{"formula": "amorphous InGaZnO4 of low density (4.75 g/cm³)", "case": "O atom (neighbours Ga at 1.82 Å (which has 4 O), In at 2.13 Å (5 O), In at 2.22 Å (5 O)), defect-free, quenched sample 2, 1 eV broadening, energy scale calibrated to ZnO's measured peak", "xc": "r2SCAN with half a core hole", "remark": "not checked against measurements; a learned potential made the glass", "peak cross-section of the O K-edge absorption (1st of 2 peaks) [Mb]": 0.95, "peak cross-section of the O K-edge absorption (2nd of 2 peaks) [Mb]": 1.03}
{"formula": "amorphous phase of In-Ga-Zn-O with 3:1:1 cation stoichiometry", "case": "O atom (neighbours Ga at 1.98 Å (which has 5 O), Zn at 1.99 Å (4 O), In at 2.08 Å (5 O), In at 2.20 Å (6 O)), defect-free, quenched sample 1, 1 eV broadening, energy scale calibrated to ZnO's measured peak", "xc": "LAK with a full core hole on r2SCAN geometries", "remark": "not checked against measurements; a learned potential made the glass", "peak cross-section of the O K-edge absorption (1st of 3 peaks) [Mb]": 0.91, "peak cross-section of the O K-edge absorption (2nd of 3 peaks) [Mb]": 0.81, "peak cross-section of the O K-edge absorption (3rd of 3 peaks) [Mb]": 0.41}
{"formula": "amorphous phase of In-Ga-Zn-O with 3:1:2 cation stoichiometry", "case": "O atom (neighbours Ga at 1.81 Å (which has 4 O), Zn at 1.90 Å (5 O), In at 2.23 Å (6 O); 3.4 Å from the defect) at an O vacancy (charge 0; the missing O was bonded to 2 In and 1 Ga; nearest metals In at 1.7 Å, In at 2.3 Å, Ga at 2.4 Å, Ga at 3.1 Å and Zn at 3.5 Å), 1 eV broadening, energy scale calibrated to ZnO's measured peak", "xc": "r2SCAN with half a core hole", "remark": "not checked against measurements; a learned potential made the glass; it may ionize in a larger cell", "peak cross-section of the O K-edge absorption (1st of 3 peaks) [Mb]": 0.84, "peak cross-section of the O K-edge absorption (2nd of 3 peaks) [Mb]": 1.05, "peak cross-section of the O K-edge absorption (3rd of 3 peaks) [Mb]": 0.53}
{"formula": "amorphous In-Ga oxide (In:Ga = 1:1)", "case": "O atom (neighbours Ga at 1.88 Å (which has 4 O), Ga at 1.93 Å (5 O), Ga at 1.98 Å (5 O)), defect-free, quenched sample 2, 1 eV broadening, energy scale calibrated to ZnO's measured peak", "xc": "r2SCAN with a full core hole", "remark": "not checked against measurements; a learned potential made the glass", "peak cross-section of the O K-edge absorption (1st of 2 peaks) [Mb]": 1.21, "peak cross-section of the O K-edge absorption (2nd of 2 peaks) [Mb]": 1.04}
{"formula": "amorphous In-Ga-Zn oxide (In:Ga:Zn = 5:1:3)", "case": "O atom (neighbours Ga at 1.82 Å (which has 4 O), Zn at 1.95 Å (5 O), Zn at 2.00 Å (4 O)), defect-free, quenched sample 4, 1 eV broadening, energy scale calibrated to ZnO's measured peak", "xc": "LAK with a full core hole on r2SCAN geometries", "remark": "not checked against measurements; a learned potential made the glass", "peak cross-section of the O K-edge absorption (1st of 3 peaks) [Mb]": 0.81, "peak cross-section of the O K-edge absorption (2nd of 3 peaks) [Mb]": 1.04, "peak cross-section of the O K-edge absorption (3rd of 3 peaks) [Mb]": 0.44}
{"formula": "amorphous In-Ga-Zn oxide (In:Ga:Zn = 1:3:6)", "case": "O atom (neighbours Ga at 1.79 Å (which has 4 O), Zn at 1.89 Å (4 O), Zn at 1.97 Å (5 O)), defect-free, quenched sample 2, 1 eV broadening, energy scale calibrated to ZnO's measured peak", "xc": "LAK with a full core hole on r2SCAN geometries", "remark": "not checked against measurements; a learned potential made the glass", "peak cross-section of the O K-edge absorption (the only peak) [Mb]": 1.24}
{"formula": "amorphous phase of In-Ga-Zn-O with 4:2:3 cation stoichiometry", "case": "O atom (neighbours Zn at 1.89 Å (which has 4 O), Zn at 2.02 Å (4 O), In at 2.04 Å (5 O), Zn at 2.14 Å (4 O)), defect-free, quenched sample 4, 1 eV broadening, energy scale calibrated to ZnO's measured peak", "xc": "LAK with a full core hole on r2SCAN geometries", "remark": "not checked against measurements; a learned potential made the glass", "peak cross-section of the O K-edge absorption (1st of 3 peaks) [Mb]": 0.81, "peak cross-section of the O K-edge absorption (2nd of 3 peaks) [Mb]": 0.88, "peak cross-section of the O K-edge absorption (3rd of 3 peaks) [Mb]": 0.56}
{"formula": "amorphous phase of In-Ga-Zn-O with 2:1:2 cation stoichiometry", "case": "O atom (neighbours Zn at 2.03 Å (which has 4 O), In at 2.09 Å (5 O), In at 2.12 Å (5 O), In at 2.34 Å (6 O); 2.43 Å from the defect) at an O vacancy (charge +2; the missing O was bonded to 2 In and 2 Zn; nearest metals In at 2.4 Å, Zn at 2.7 Å, In at 2.8 Å, Zn at 3.2 Å and In at 3.6 Å), 1 eV broadening, energy scale calibrated to ZnO's measured peak", "xc": "r2SCAN with half a core hole", "remark": "not checked against measurements; a learned potential made the glass; includes a lasting rearrangement of the glass", "peak cross-section of the O K-edge absorption (1st of 3 peaks) [Mb]": 1.14, "peak cross-section of the O K-edge absorption (2nd of 3 peaks) [Mb]": 1.04, "peak cross-section of the O K-edge absorption (3rd of 3 peaks) [Mb]": 0.46}
{"formula": "amorphous oxide of In and Zn in the atomic ratio 1:3", "case": "O atom (neighbours Zn at 1.93 Å (which has 4 O), Zn at 1.94 Å (4 O), Zn at 1.97 Å (4 O), Zn at 1.97 Å (4 O); 2.82 Å from the defect) at an O vacancy (charge 0; the missing O was bonded to 1 In and 3 Zn; nearest metals Zn at 1.7 Å, In at 1.9 Å, Zn at 2.1 Å, Zn at 2.4 Å and Zn at 3.2 Å), 1 eV broadening, energy scale calibrated to ZnO's measured peak", "xc": "LAK with a full core hole on r2SCAN geometries", "remark": "not checked against measurements; a learned potential made the glass; it may ionize in a larger cell", "peak cross-section of the O K-edge absorption (1st of 3 peaks) [Mb]": 1.10, "peak cross-section of the O K-edge absorption (2nd of 3 peaks) [Mb]": 0.91, "peak cross-section of the O K-edge absorption (3rd of 3 peaks) [Mb]": 0.48}
{"formula": "amorphous phase of In-Ga-Zn-O with 1:1:4 cation stoichiometry", "case": "O atom (neighbours Zn at 1.93 Å (which has 4 O), Zn at 1.95 Å (4 O), Zn at 2.02 Å (4 O), Zn at 2.07 Å (4 O)), defect-free, quenched sample 2, rearranged to a lower form, 1 eV broadening, energy scale calibrated to ZnO's measured peak", "xc": "LAK with a full core hole on r2SCAN geometries", "remark": "not checked against measurements; a learned potential made the glass", "peak cross-section of the O K-edge absorption (1st of 3 peaks) [Mb]": 1.18, "peak cross-section of the O K-edge absorption (2nd of 3 peaks) [Mb]": 0.97, "peak cross-section of the O K-edge absorption (3rd of 3 peaks) [Mb]": 0.52}
{"formula": "amorphous oxide of In and Ga in the atomic ratio 3:1", "case": "O atom (neighbours Ga at 1.84 Å (which has 4 O), Ga at 1.87 Å (5 O), In at 2.22 Å (6 O)), defect-free, quenched sample 4, 1 eV broadening, energy scale calibrated to ZnO's measured peak", "xc": "r2SCAN with a full core hole", "remark": "not checked against measurements; a learned potential made the glass", "peak cross-section of the O K-edge absorption (1st of 3 peaks) [Mb]": 0.97, "peak cross-section of the O K-edge absorption (2nd of 3 peaks) [Mb]": 0.94, "peak cross-section of the O K-edge absorption (3rd of 3 peaks) [Mb]": 0.80}
{"formula": "amorphous phase of In-Ga-Zn-O with 2:1:1 cation stoichiometry", "case": "O atom (neighbours In at 2.08 Å (which has 5 O), In at 2.13 Å (6 O), In at 2.16 Å (5 O); 2.86 Å from the defect) at an O vacancy (charge 0; the missing O was bonded to 2 In and 2 Zn; nearest metals Zn at 1.6 Å, Zn at 1.9 Å, In at 2.1 Å, In at 2.5 Å and Ga at 3.4 Å), 1 eV broadening, energy scale calibrated to ZnO's measured peak", "xc": "LAK with a full core hole on r2SCAN geometries", "remark": "not checked against measurements; a learned potential made the glass", "peak cross-section of the O K-edge absorption (1st of 3 peaks) [Mb]": 1.15, "peak cross-section of the O K-edge absorption (2nd of 3 peaks) [Mb]": 0.58, "peak cross-section of the O K-edge absorption (3rd of 3 peaks) [Mb]": 0.49}
{"formula": "amorphous phase of In-Ga-Zn-O with 10:1:1 cation stoichiometry", "case": "O atom (neighbours In at 2.08 Å (which has 6 O), In at 2.18 Å (6 O), In at 2.26 Å (6 O), In at 2.63 Å (5 O); 2.6 Å from the defect) at an O vacancy (charge 0; the missing O was bonded to 2 In and 1 Zn; nearest metals In at 1.7 Å, In at 1.9 Å, Zn at 2.1 Å, In at 3.4 Å and In at 3.5 Å), 1 eV broadening, energy scale calibrated to ZnO's measured peak", "xc": "LAK with a full core hole on r2SCAN geometries", "remark": "not checked against measurements; a learned potential made the glass; it may ionize in a larger cell", "peak cross-section of the O K-edge absorption (1st of 4 peaks) [Mb]": 1.11, "peak cross-section of the O K-edge absorption (2nd of 4 peaks) [Mb]": 0.66, "peak cross-section of the O K-edge absorption (3rd of 4 peaks) [Mb]": 0.65, "peak cross-section of the O K-edge absorption (4th of 4 peaks) [Mb]": 0.45}
{"formula": "amorphous phase of In-Ga-Zn-O with 1:1:2 cation stoichiometry", "case": "O atom (neighbours Zn at 1.97 Å (which has 4 O), Zn at 2.01 Å (3 O), Zn at 2.03 Å (4 O), In at 2.17 Å (6 O); 3.1 Å from the defect) at an O vacancy (charge 0; the missing O was bonded to 1 Ga and 2 Zn; nearest metals Ga at 1.5 Å, Zn at 1.6 Å, Zn at 2.0 Å, Zn at 3.5 Å and Zn at 3.6 Å), 1 eV broadening, energy scale calibrated to ZnO's measured peak", "xc": "r2SCAN with half a core hole", "remark": "not checked against measurements; a learned potential made the glass", "peak cross-section of the O K-edge absorption (1st of 4 peaks) [Mb]": 1.12, "peak cross-section of the O K-edge absorption (2nd of 4 peaks) [Mb]": 0.93, "peak cross-section of the O K-edge absorption (3rd of 4 peaks) [Mb]": 0.71, "peak cross-section of the O K-edge absorption (4th of 4 peaks) [Mb]": 0.41}
{"formula": "amorphous In-Ga-Zn oxide (In:Ga:Zn = 1:2:1)", "case": "O atom (of a hydroxyl; neighbours Ga at 1.87 Å (which has 4 O), Zn at 1.98 Å (4 O); H at 0.987 Å; 0.99 Å from the defect) at interstitial H (charge +1; as a hydroxyl; nearest metals Zn at 2.4 Å, Ga at 2.4 Å, In at 2.4 Å, Ga at 2.8 Å and In at 2.8 Å), 1 eV broadening, energy scale calibrated to ZnO's measured peak", "xc": "LAK with a full core hole on r2SCAN geometries", "remark": "not checked against measurements; a learned potential made the glass", "peak cross-section of the O K-edge absorption (1st of 2 peaks) [Mb]": 1.50, "peak cross-section of the O K-edge absorption (2nd of 2 peaks) [Mb]": 0.67}